First-principles data

Task: estimate the B3LYP-D4/C-PCM with no outer waters result for [PdCl3(H2O)]⁻(aq) (square planar, S = 0).
Answer: shortest palladium–chlorine bond length 2.299 Å, longest Pd–Cl bond 2.344 Å and Pd–OH2 bond length 2.124 Å